r2SCAN+rVV10 gives a free-standing (01-11) film of 6 cation layers cut from hexagonal (P-3m1) La2O3 (Miller indices referred to a 3.9 × 3.9 × 6.1 Å cell, 2×1 surface cell, 3 H2O adsorbed per 55 Å² cell on each surface) (remark: not checked against measurements) a surface stress fxx (x along the 7.86 Å cell edge, tensile > 0) of 1.08 N/m, a transverse surface stress (90° to the 7.86 Å cell axis, tensile > 0) of 0.82 N/m and a surface shear stress magnitude along the 7.86 Å cell vector of 0.17 N/m.